- Co2In3 (P-3m1), Zn substituting for Co (Zn(Co)), 1 of 12 replaced: r2SCAN (remark: doubtful: the cells may differ in a second way, such as a distortion that only some of them made, so their differences needn't come from the stated change) substitution energy -0.8 eV
- thallium(III) oxychloride, Br substituting for Cl (Br(Cl)) in a sheet, 1 of 8 replaced: PBEsol substitution energy 0.1 eV